Simulation summary

With r2SCAN+rVV10, we obtain for the (10-14) face of magnesium beryllium fluoride (MgBeF<sub>4</sub>) (space group #152) a surface energy per unit area of 0.50 J m-2.
With r2SCAN meta-GGA, we obtain for bismuth magnesium oxide (Bi<sub>2</sub>Mg<sub>4</sub>O<sub>9</sub>) (space group #60) a ρ of 6.29 g cm⁻³, a ΔE vs. competing phases of 18 meV atom⁻¹ and a cohesive energy of 4.48 eV/atom.
With r2SCAN meta-GGA, we obtain for Zr4NbC5 (space group I4/m) a ΔH<sub>f</sub> of -0.94 eV/atom.
Calculations on yttrium scandium oxide (Y<sub>3</sub>Sc<sub>7</sub>O<sub>14</sub>) (space group #8) with r2SCAN meta-GGA yield a ΔH<sub>f</sub> of -3.73 eV/atom.
Calculations on magnesium molybdenum oxide (Mg<sub>3</sub>Mo<sub>7</sub>O<sub>24</sub>) (space group #167) with r2SCAN+U yield a ρ of 3.44 g cm⁻³ and a ΔE vs. competing phases of 92 meV atom⁻¹.
Calculations on Lu₁₄RhHfW₈O₄₈ (space group P2) with r2SCAN meta-GGA (remark: the magnetic order is undecided) yield a magnetization M of 0.04 μB/atom.
Calculations on potassium aluminum antimonide (K<sub>3</sub>Al<sub>3</sub>Sb<sub>4</sub>) (space group #52) with r2SCAN meta-GGA yield an atomic volume of 34.0 Å^3/atom.
With r2SCAN meta-GGA, we obtain for KLaAu2Sb2 (space group P63/mmc) a calculated energy band gap of 0.00 eV.